Q: What does DFT-HSE06 give for Na on Si's site in 3C-SiC (F-43m)?
A: The transition level above valence band (0/-1) is 1.64 eV and the transition level below conduction band (0/-1) is 0.59 eV.

Task: estimate the r2SCAN + a Boltzmann size-effect model result for Ru2Si (Pnma, No. 62) ((100) surface orientation, [010] transport direction, no grain boundaries, purely diffuse surface scattering) (remark: not checked against measurements; its bulk resistivity comes from a calculation that missed its lab check).
Answer: thin-film resistivity at 295 K (5 nm thick) 31.8 μΩ cm, thin-film resistivity at 295 K (10 nm thick) 28.8 μΩ cm and thin-film resistivity at 295 K (20 nm thick) 27.3 μΩ cm

Task: estimate the ωB97M-V/SMD//B3LYP-D4 result for the third intermediate in the aqueous cleavage of the Nb-O bond of NbO(OH)2-ONbO(OH)2 (a cluster model of Nb2O5) by H3PO4 (3 further explicit waters, etchant at 1 mol/L, a path on which the metal first binds the new group; at this point: with the bond whole and a new group other than water on the metal).
Answer: Nb-O Wiberg bond order (bond to the leaving group) 0.56, intrinsic atomic orbital charge on the central Nb 1.90 e and intrinsic atomic orbital charge on the leaving O -0.80 e

Task: estimate the rev-vdW-DF2 result for W(CO)6 adsorbed on bare W(110) (coverage 0.88 per nm², reacted: split into WC5O5 (on W) and CO (on W), 1 W-C bond opened) (remark: the same calculation in r2SCAN+rVV10 missed its lab check; other products may be lower).
Answer: reactive adsorption energy from the gas (negative if exothermic) -5.13 eV